Calculated properties

At the r2SCAN level, Ga3AlN3P in R3m shows a directional harmonic mean hole mass ⟨1/m_h*⟩⁻¹ of 0.379 m₀.
At the PBEsol level, ordered Ga0.75Al0.25As0.25Sb0.5P0.25 in Pm (remark: doubtful: the gap is so narrow that the bands may be inverted) shows a directional harmonic mean hole mass ⟨1/m_h*⟩⁻¹ of 0.269 m₀.
According to LDA, KLiMgS2 in I-4m2 has a directional harmonic mean hole mass ⟨1/m_h*⟩⁻¹ of 1.166 m₀.
According to mBEEF, NaCa2PO in P4/mmm has a directional harmonic mean hole mass ⟨1/m_h*⟩⁻¹ of 0.328 m₀.